Calculations on TiMoReS6 in P3m1 (at 4 GPa) with r2SCAN+rVV10 yield a net magnetic moment of 0.08 μB per atom.
Calculations on trigonal C1 Si6 Ta10 in P-31m with PET-OMat-S (machine-learned potential) yield a volume of 15.3 Å³ per atom.
Calculations on rhombohedral Cd3 Hg2 S1 Se4 in R3m (lattice parameters set to Hg<sub>2</sub>Zn<sub>3</sub>SSe<sub>4</sub> values) with HSE yield a calculated band gap of 0.85 eV.
Calculations on tetragonal C1 I1 N1 in P4/nmm with PET-MAD-S 1.6+D3(BJ) (machine-learned potential) yield a formation energy of 0.43 eV per atom. In the lab, C1 I1 N1 (R3m) shows a formation enthalpy of 166.2 kJ/mol (298 K).